{"compound": "SrAlSn", "space_group": "P-6m2", "method": "DFT-r2SCAN", "lowest optical phonon at the zone centre (negative if imaginary) [cm⁻¹]": -26.76}
{"compound": "β-Ti3Au", "space_group": "Pm-3n", "system": "(001) plane strained biaxially by +1.6%, remaining dimensions unchanged", "method": "PET-MAD-S 1.6 (machine-learned potential)", "lowest optical phonon at the zone centre (negative if imaginary) [cm⁻¹]": 95.38}
{"compound": "tetragonal NbZrO4", "space_group": "P4/nbm", "method": "MACE-MPA-0 (machine-learned potential)", "lowest optical phonon at the zone centre (negative if imaginary) [cm⁻¹]": 64.87}
{"compound": "trigonal Rh4CoAl3", "space_group": "P3m1", "method": "PET-OMat-S (machine-learned potential)", "lowest optical phonon at the zone centre (negative if imaginary) [cm⁻¹]": 54.21}
{"compound": "B4NP3", "space_group": "R3m", "method": "DFT-PBE", "lowest optical phonon at the zone centre (negative if imaginary) [cm⁻¹]": 173.5}
{"compound": "tetragonal lutetium tantalate (LuTaO4)", "space_group": "P-4m2", "system": "P = 5 GPa", "method": "PET-OMAD-S+D3(BJ) (machine-learned potential)", "lowest optical phonon at the zone centre (negative if imaginary) [cm⁻¹]": 71.79}
{"compound": "cubic PdAl2", "space_group": "Fm-3m", "method": "DFT-PBE", "lowest optical phonon at the zone centre (negative if imaginary) [cm⁻¹]": 231.6}
{"compound": "titania-II", "space_group": "Pbcn", "system": "-0.5% axial strain in the [001] direction", "method": "rigid-ion Morse (force field)", "lowest optical phonon at the zone centre (negative if imaginary) [cm⁻¹]": 220.8}
{"compound": "rhombohedral Ta8C5", "space_group": "R-3m", "method": "PET-MAD-S 1.6 (machine-learned potential)", "lowest optical phonon at the zone centre (negative if imaginary) [cm⁻¹]": 125.6}
{"compound": "trigonal Mg2STe", "space_group": "P3m1", "system": "(0001) plane strained biaxially by +2%, remaining dimensions unchanged", "method": "DFT-PBEsol", "lowest optical phonon at the zone centre (negative if imaginary) [cm⁻¹]": 31.87, "mean electronic relative permittivity": 5.055, "long-wavelength refractive index (mean over directions)": 2.248}
{"compound": "tetragonal BaAl4Si3", "space_group": "P4/mmm", "method": "SevenNet-l3i5 (machine-learned potential)", "lowest optical phonon at the zone centre (negative if imaginary) [cm⁻¹]": 39.34}
{"compound": "hexagonal vanadium mononitride (VN)", "space_group": "P-6m2", "system": "constrained to the WN lattice", "method": "optB88-vdW", "lowest optical phonon at the zone centre (negative if imaginary) [cm⁻¹]": 169.8}
{"compound": "cubic K3Sb", "space_group": "Fm-3m", "system": "at 4 GPa", "method": "PBE+D3", "lowest optical phonon at the zone centre (negative if imaginary) [cm⁻¹]": 91.80}
{"compound": "B32 lithium aluminide", "system": "+2% (111) biaxial strain", "method": "MACE-MPA-0 (machine-learned potential)", "lowest optical phonon at the zone centre (negative if imaginary) [cm⁻¹]": 232.9}
{"compound": "MoSeTe", "space_group": "P-3m1", "system": "-3.6% biaxial strain in the (0001) plane", "method": "PET-OMAD-S+D3(BJ) (machine-learned potential)", "lowest optical phonon at the zone centre (negative if imaginary) [cm⁻¹]": 32.42}
{"compound": "orthorhombic boron nitride (BN)", "space_group": "Fmm2", "system": "-1% axial strain in the [010] direction", "method": "r2SCAN+rVV10", "lowest optical phonon at the zone centre (negative if imaginary) [cm⁻¹]": 763.0}